{"formula": "vanadium dioxide (VO₂)", "sg": "No. 62", "case": "neutral oxygen vacancy, 4c position, (x, y, z) = (0.45, 0.25, 0.58), oxygen-rich environment", "xc": "r²SCAN+U", "formation enthalpy [eV]": 4.79}
{"formula": "rocksalt scandium bismuthide", "case": "neutral scandium vacancy, in the scandium-rich limit", "xc": "r²SCAN+rVV10", "formation enthalpy [eV]": 3.09}
{"formula": "magnesium zinc selenide (MgZn₇Se₈)", "sg": "No. 216", "case": "neutral magnesium vacancy, in the magnesium-rich limit", "xc": "DFT-r2SCAN", "formation enthalpy [eV]": 4.99}
{"formula": "strontium calcium magnesium arsenide (SrCaMgAs₂)", "sg": "No. 36", "case": "neutral arsenic vacancy, Wyckoff position 4a at (0, 0.17, 0.55), As-rich limit", "xc": "r²SCAN+rVV10", "formation enthalpy [eV]": 4.19}